MgVRu2 (P4/mmm) by rSCAN (remark: doubtful: it includes the strain energy of another functional's geometry) -> formation enthalpy -0.27 eV atom⁻¹
half-Heusler MgPtSn by WC -> formation enthalpy -0.62 eV atom⁻¹
Ga2Al2P3Sb (Cmm2) by PBEsol -> formation enthalpy -0.34 eV atom⁻¹
Hf3MoN (Pm-3m) by SevenNet-0 (machine-learned potential) -> formation enthalpy -0.72 eV atom⁻¹
Bi3InSe3Te3 (R3m) by vdW-DF-cx (remark: doubtful: it includes the strain energy of another functional's geometry) -> formation enthalpy -0.34 eV atom⁻¹
Ge3Pb4Si3 (Imm2) by r2SCAN -> formation enthalpy 0.28 eV atom⁻¹
RbTlSb2S4 (C2) by MS2 (remark: doubtful: it includes the strain energy of another functional's geometry) -> formation enthalpy -0.54 eV atom⁻¹
SiW (P2_13) by r2SCAN -> formation enthalpy -0.16 eV atom⁻¹
Ba2Cd2OP2 (I4/mmm) by MACE-MPA-0 (machine-learned potential) -> formation enthalpy -0.89 eV atom⁻¹
Al2AsO8Sb (Cmmm) by PBEsol -> formation enthalpy -2.15 eV atom⁻¹
As2B2GaN (P3m1) by r2SCAN -> formation enthalpy -0.26 eV atom⁻¹
AgCaCoH6 (F-43m) by LAK -> formation enthalpy -0.27 eV atom⁻¹
Sn5Si3 (Cm) by HSE06 -> formation enthalpy 0.14 eV atom⁻¹
AlB3N3Sb (Cm) by r2SCAN (remark: doubtful) -> formation enthalpy -0.47 eV atom⁻¹
Mg2O4Pd (Cmmm) by AM05 -> formation enthalpy -1.71 eV atom⁻¹
As4CdIn2Pb (I-42m) by LDA (remark: doubtful: it includes the strain energy of another functional's geometry) -> formation enthalpy -0.06 eV atom⁻¹